Calculations on Ca on Hf's site next to S on O's site in monoclinic HfO2 (P21/c) (charge -1, spin 1/2, on the O site with 3 Hf at a mean 2.08 Å, about C1 symmetry, nucleus: O with 2 Hf at 1.97 to 2.03 Å and 1 Ca at 2.22 Å, 3.11 Å from the atom with the most spin) with r2SCAN on HSE06 geometries (remark: this charge is never the stable one; in a test radical the isotropic part was over 25% off the all-electron value) yield a ¹⁷O isotropic hyperfine coupling constant of -6.70 MHz and an anisotropic part b of the ¹⁷O hyperfine interaction (A∥ = a_iso + 2b) of -2.98 MHz.
Calculations on the (Hf_Al + Hf_Al) complex in alpha-alumina (R-3c) (charge +1, spin 1/2, about D3 symmetry, nucleus: O with 4 Al at 1.87 to 1.98 Å, 3.59 Å from the atom with the most spin, mean of 3 alike) with DD-PBE0 on HSE06 geometries yield a ¹⁷O isotropic hyperfine coupling constant of -1.04 MHz, an anisotropic part b of the ¹⁷O hyperfine interaction (A∥ = a_iso + 2b) of -0.20 MHz, an eQV_zz/h at the ¹⁷O nucleus of 2.35 MHz and a Voronoi spin population of the atom of 0.000 electrons.